Computed values

HSE06 ΔSCF on r2SCAN+rVV10 geometries gives a surface Sr atom (bonded to 8 O; 1.6 Å below the surface's top heavy atom; one of 8 alike) of hydroxylated tetragonal SrTiO3(001), SrO-ended, with 3.3 OH that bridge two Sr and 3.3 lattice OH per nm² (remark: its lab check passed, but had no case like this; the real surface's full reconstruction is left out; the surface is metastable, as it has a lower form) a Sr 3d5/2 chemical shift referenced to the substrate's own Sr 3d5/2 line of 0.62 eV.